DFT results

| crystal | symmetry | system | functional | volume [Å³ per atom] |
|---|---|---|---|---|
| SnPbTe2 | R3m | uniaxial [1-100] strain of +2.4% | r2SCAN | 35.7 |
| Zn2HgSeTe2 | P3m1 | - | PET-MAD-S 1.6 (machine-learned potential) | 28.7 |